{"compound": "diamond cubic elemental silicon", "space_group": "Fd-3m, cubic", "system": "pair made of the F interstitial and substitutional Pt, charge 0, spin 1/2, about Cs symmetry, nucleus: Si with 3 Si at 2.34 to 2.36 Å and 1 Pt at 2.35 Å, 2.35 Å from the atom with the most spin, mean of 2 alike", "method": "PBEsol on HSE06 geometries", "remark": "not a gapped ground state in this method; sensitive to the k-mesh", "net unpaired spin inside the atomic Voronoi polyhedron [electrons]": 0.095}
{"compound": "C", "space_group": "Fd-3m", "system": "O on C's site next to a vacancy of C, charge 0, spin 1, about C3v symmetry, nucleus: C with 4 C at 1.49 to 1.55 Å, 1.49 Å from the atom with the most spin, mean of 3 alike", "method": "r2SCAN on HSE06 geometries", "net unpaired spin inside the atomic Voronoi polyhedron [electrons]": -0.010}